When an extra oxygen atom in an interstitial position near the (001) Si/SiO2 boundary (atomistic model 2) (5.7 Å into the amorphous SiO2 from interface 2, bonded to 1 O + 1 Si at charge 0, bonded to 2 Si at charge -2) is calculated with DFT-HSE06 (remark: one site in one model), the total spin magnetization in charge state 0 is 0.00 Bohr magnetons, the O–O bond length, the shortest bond of the O atom, in charge state 0 is 1.434 Å and the IAO-based partial atomic charge on O at total charge 0 is -0.50 e.